## Sn3NO4F3 (space group R3, No. 146), under an applied pressure of 5 GPa
r2SCAN meta-GGA results
remark: without LO-TO splitting
highest-frequency Γ mode without LO–TO splitting: 1370 1/cm

## Mo3Se2Te4 (space group P3m1)
DFT-LDA results
ΔH_f: -0.40 eV per atom

## TlInTeS4 (space group I-4, No. 82)
HSE06 hybrid DFT results
calculated band gap: 1.91 eV

## CsVP2 (space group Fd-3m, No. 227)
DFT (PBEsol) results
ΔH_f: -0.32 eV per atom

## La2NiCuGe2 (space group P-6m2, No. 187)
DFT (PBEsol) results
remark: without LO-TO splitting
highest-frequency Γ mode without LO–TO splitting: 233 1/cm

## Pd3InSnBi (space group R3, No. 146), lattice fixed to that of Au3InSnBi
MACE-MPA-0 (machine-learned potential) results
lowest optical phonon frequency at Γ (imaginary shown as negative): 30.81 1/cm

## CsH2N (space group Cm, No. 8)
vdW-DF2 results
lowest optical phonon frequency at Γ (imaginary shown as negative): 33.52 1/cm

## Y2CoGa3 (space group Cm, No. 8), lattice fixed to that of Y2CoSn3
DFT (PBEsol) results
electronic DOS in a window of about ±0.2 eV centered on the Fermi energy: 0.847 states/eV per atom
polarization-averaged intraband plasma energy: 3.021 eV
direction-averaged ρλ: 17.06 10⁻¹⁶ Ω m²

## CaAg2Te2 (space group P-3m1)
DFT (PBEsol) results
lowest optical phonon frequency at Γ (imaginary shown as negative): 43.37 1/cm

## ordered Sn0.5Si0.5SSe (space group C2, No. 5)
r2SCAN0 results
calculated smallest valence-to-conduction band gap at the same k-point: 3.776 eV

## Sr2AuO4 (space group I4/mmm)
MS-PBEl results
calculated band gap: 0.00 eV

## B2PAs (space group Pmc21), -1.2% biaxial strain in the (001) plane
DFT (PBEsol) results
total energy per atom referenced to zero strain: 4.942 meV/atom
average in-plane normal stress (+ tensile, − compressive): -5.408 GPa

## Ca2CuZnO4 (space group P4/mmm)
DFT (PBEsol) results
average volume per atom: 14.4 Å3/atom

## HfPtSSe3 (space group P3m1, No. 156)
r2SCAN+D3(BJ) results
calculated smallest valence-to-conduction band gap at the same k-point: 1.265 eV

## ordered Ge0.5Si0.5C (space group P-6m2, No. 187), +1.5% strain applied along the [1-100] axis
r2SCAN+D3(BJ) results
lowest optical phonon frequency at Γ (imaginary shown as negative): 40.11 1/cm
lattice thermal conductivity at 300 K, averaged over x, y and z: 68.29 W/(m K)
in-plane (⊥ c) lattice thermal conductivity at 300 K: 101.3 W/(m K)
mean phonon thermal conductivity κ_ph at 300 K, excluding phonon-isotope scattering: 72.58 W/(m K)

## BiAlO2S (space group P4mm, No. 99)
DD-RSH-CAM results
calculated smallest valence-to-conduction band gap at the same k-point: 4.370 eV

## Sr2AlO4 (space group I4/mmm, No. 139)
r2SCAN meta-GGA results
a: 3.784 Å
unit cell dimension c: 12.53 Å
density ρ: 4.928 g/cm^3
mean nearest-neighbor separation: 2.086 Å

## OsSi4P4 (space group P1), -1.5% uniaxial strain along [010]
r2SCAN meta-GGA results
average volume per atom: 16.7 Å3/atom

## Ag2CdThTe4 (space group P2/m, No. 10)
DSH results
calculated band gap: 0.77 eV

## Ca8CoPt (space group Fm-3m, No. 225)
HSE06 hybrid DFT results
electronic DOS in a window of about ±0.4 eV centered on the Fermi energy: 0.546 states/eV per atom
Hill-averaged shear modulus G_H: 15.82 GPa
E_Hill: 39.86 GPa
highest zone-center phonon frequency of the computed cell: 228.9 1/cm
Poisson's ratio ν_H in the Hill approximation: 0.260
isotropic aggregate V_P: 4.250 km s⁻¹

## famatinite-type Cu3SbSe4
r2SCAN meta-GGA results
electronic DOS in a window of about ±0.2 eV centered on the Fermi energy: 0.259 states/eV per atom

## InGa3Al2N6 (space group P3m1, No. 156)
HSE06 hybrid DFT results
calculated band gap: 2.30 eV

## Hg3Cd3SeTe5 (space group P3m1, No. 156)
PBEsol+D3 results
ΔH_f: -0.16 eV per atom

## 3R-tungsten disulphide, +1.2% strain applied along the [1-100] axis
r2SCAN+D3(BJ) results
mean lateral strain ε_lat: -0.257 %